Calculated properties

Task: estimate the DFT (r2SCAN) result for Nb$_{2}$O$_{6}$Sc in P2$_{1}$/c.
Answer: volume 11.9 Å³ per atom

Task: estimate the hybrid DFT (HSE06) result for Ge (germanium) in I-42d.
Answer: calculated least direct gap 0.95 eV

Q: What does hybrid DFT (HSE06) give for As$_{2}$Mn$_{2}$O$_{5}$Sc$_{2}$Sr$_{3}$ in I4/mmm?
A: The net magnetic moment is 0.00 μB per atom.

Q: What does DFT (r2SCAN) give for Pt$_{5}$Sb$_{5}$Ta$_{3}$ in C2?
A: The density is 11.83 g/cm³, the energy above competing phases is 57 meV/atom and the cohesive energy is 5.49 eV/atom.

Task: estimate the r2SCAN+rVV10 result for BiGaMn$_{2}$Te$_{4}$Zn$_{2}$ in Imm2.
Answer: shear modulus 18 GPa and Young's modulus 49 GPa

Task: estimate the DFT (r2SCAN) result for B$_{2}$Co$_{2}$MnMo in P2$_{1}$/m.
Answer: calculated band gap 0.00 eV

Q: What does DFT (r2SCAN) give for MgB$_{2}$O$_{4}$ (magnesium metaborate) in C222?
A: The volume is 7.7 Å³ per atom.

Q: What does DFT (r2SCAN) give for MoNi2Cu in Pmmn?
A: The formation energy is -0.02 eV per atom.

Task: estimate the r2SCAN+U result for Zn2CoF6 in Pbcn.
Answer: volume 11.4 Å³ per atom

Task: estimate the r2SCAN+U result for KCuMnF6 in P42/mmc.
Answer: shear modulus 32 GPa and Young's modulus 82 GPa

Q: What does DFT (r2SCAN) give for Ba2Mn2Ni4BeSiAs4 in I4/mmm?
A: The volume is 18.0 Å³ per atom.

Q: What does r2SCAN+rVV10 give for Ga$_{2}$HgS$_{2}$ in Pnnm?
A: The volume is 22.2 Å³ per atom.

Q: What does DFT (r2SCAN) give for GeInN$_{3}$Zn in Cc?
A: The formation energy is -0.21 eV per atom.

Task: estimate the DFT (r2SCAN) result for BeMgO$_{2}$ in Cmc2$_{1}$.
Answer: calculated least direct gap 5.31 eV

Task: estimate the DFT (r2SCAN) result for Zr2Ge3 in Fdd2.
Answer: volume 18.8 Å³ per atom

Task: estimate the r2SCAN+U result for Y2NiSiO6 in I-42d.
Answer: volume 12.0 Å³ per atom